First-principles data

Within PBEsol ΔSCF on r²SCAN+rVV10 geometries, an O atom (in a molecule with no bond to the surface; bonded to S; accepting an H bond from O; one of 2 alike) of intact adsorbed MeSO3H on amorphous SiO2 with 4.1 OH groups/nm² (adsorbate coverage of 0.69 per nm²) (remark: not checked against measurements; one small patch, and a learned potential made the glass; the surface is metastable, as it has a lower form) is found to have a core-level O 1s binding-energy shift (relative to O bonded to S in gaseous MeSO3H) of -0.64 eV.